pristine monoclinic HfO2(001), C atom (in C10H30N5Ta; bonded to 3 H and N; one of 10 alike) of reacted Ta(NMe2)5 (split into C8H24N4Ta (on Hf and O) and C2H6N (on Hf)), coverage 0.95 per nm²
functional: r2SCAN on r2SCAN+rVV10 geometries
remark: the surface is metastable, as it has a lower form; includes a rearrangement of the slab; other products may be lower
Bader charge of C (ground state): 0.41 e
Bader charge of C (with the core hole, counting its charge): -0.78 e
adsorbate's gain of Bader electrons with the core hole (which overstates the charge transfer): 0.11
range of the initial-state C 1s shifts over the like atoms (highest less lowest): 1.25 eV

4H-CSi (space group P63mc), boron-beryllium pair (B_Si–Be_Si), 4H polytype, charge -1, on the Si site with 4 C at 1.89 to 1.90 Å, atom: C with 1 B at 1.61 Å and 2 Si at 1.90 Å, 1.6 Å from the defect
functional: r2SCAN
Bader charge of C (ground state): -1.96 e

silanol-terminated SiO2 (α-cristobalite, (101) face) with 4.9 single ≡Si–OH sites per nm², C atom (in a molecule with no bond to the surface; bonded to 2 H, O and C; one of 3 alike) of intact adsorbed Sb(OEt)3, coverage 0.61 per nm²
functional: r2SCAN on r2SCAN+rVV10 geometries
Bader charge of C (ground state): 0.46 e
range of the initial-state C 1s shifts over the like atoms (highest less lowest): 0.10 eV